First-principles data

When orthorhombic SmTiO$_{3}$ is calculated with r2SCAN+U shifted to the HSE06 gap (remark: 4f levels left out), the calculated absorption onset energy minus bandgap is 0.29 eV, the E$_{onset}$ (direct absorption, α = 10/μm) is 2.56 eV, the direct optical absorption coefficient α at λ = 589 nm is 0.033 per μm and the limiting efficiency of a 0.5-micrometre-thick solar cell based on the direct absorption spectrum is 13.4 %.

When Y$_{2}$CoIn (space group P4/mmm, tetragonal) is calculated with r2SCAN meta-GGA, the ρλ product along the least favorable axis is 33.5 ×10⁻¹⁶ Ω m² and the degree of transport spin polarisation is 38 %.

When the 119Sn Mössbauer spectrum of Mg2Au4GaSn (space group R-3m) is calculated with r2SCAN meta-GGA, the Sn IS vs. CaSnO$_{3}$ or SnO$_{2}$ is 2.28 mm/s, the Mössbauer quadrupole splitting of tin is -0.40 mm/s, the V$_{zz}$ at the Sn nucleus is 4.80 ×10²¹ V/m² and the electric field gradient asymmetry η at the tin nucleus is 0.00.

When K$_{2}$PbThS$_{4}$ (space group P2/m, monoclinic) is calculated with r2SCAN+rVV10, the mean atomic volume is 28.1 A^3/atom.

When TlLa$_{2}$AgS$_{4}$ (space group Cmcm, orthorhombic) is calculated with r2SCAN+rVV10, the m*$_{h}$,a is 0.63 m_e, the hole effective mass along the b axis is 0.68 m_e and the m*$_{h}$,∥c is 1.8 m_e.

When Sr$_{3}$ScRhO$_{6}$ (space group R-3c, rhombohedral) is calculated with r2SCAN meta-GGA, the Sc 3d PDOS per atom integrated over occupied states is 1.3, the band center ε_3d − E$_{VBM}$ of occupied Sc states is -3.40 eV, the Rh 4d PDOS per atom integrated over occupied states is 7.3, the band center ε_4d − E$_{VBM}$ of occupied Rh states is -2.47 eV, the O 2p PDOS per atom integrated over occupied states is 5.1 and the band center ε_2p − E$_{VBM}$ of occupied O states is -3.12 eV.

We ran r2SCAN+rVV10 on RbAg$_{2}$CuSe$_{2}$ (space group Pnnm, orthorhombic) and found that its effective mass of electrons is 0.70 m_e.

We ran r2SCAN+rVV10 on Ba5IrBi2 (space group No. 62) and found that its nearest-neighbour bond length d(Ba–Ir) is 2.98 Å and its nearest-neighbour bond length d(Ba–Bi) is 3.54 Å.

When Pt3In2Bi (space group Cmcm) is calculated with r2SCAN meta-GGA, the nearest-neighbour bond length d(Pt–In) is 2.74 Å, the nearest-neighbour bond length d(Pt–Bi) is 2.77 Å and the shortest Pt–Pt bond length is 2.77 Å.

We ran r2SCAN meta-GGA on Sc$_{2}$Mn$_{4}$Si$_{3}$C$_{3}$ (space group C2/c, monoclinic) and found that its avg. Bader vol. (Sc) is 9.9 Å^3, its avg. Bader vol. (Mn) is 9.6 Å^3, its avg. Bader vol. (Si) is 16.9 Å^3 and its avg. Bader vol. (C) is 10.7 Å^3.

We ran r2SCAN meta-GGA on SrPdNpS3 (space group P21/m) and found that its average Bader charge of Sr is 1.54 e, its average Bader charge of Pd is -0.04 e, its average Bader charge of Np is 1.92 e and its average Bader charge of S is -1.14 e.

We ran r2SCAN meta-GGA on Ba3ZnIrO6 (space group C2/c) and found that its convex hull distance ΔE$_{hull}$ is 0.0 meV atom⁻¹, its energy of cohesion is 5.07 eV per atom, its density is 7.44 g/cc and its energy of formation including the spin-orbit interaction is -2.197 eV per atom.